Simulation summary

We ran DFT-LDA on a (001) slab of orthorhombic VTi4N5 (Immm) (14.8 Å thick film) and found that its N(E) within ~0.2 eV of EF is 0.483 states/eV per atom.